Simulation summary

clean TiN (100) facet, MoCl5 adsorbed on a full inhibitor layer of CF3COOH (bound by CF3COOH → C2O2F3* + ½ H2; 5.6 per nm²), simulation cell cross-section 1.78 nm²
functional: r²SCAN+rVV10
d_min(Cl_molecule–F_inhibitor): 3.13 Å
vertical distance of the precursor's Mo above the undisturbed layer's highest heavy atom: 3.4 Å
net molecular charge in the adsorbed state (Bader partitioning): -0.07 e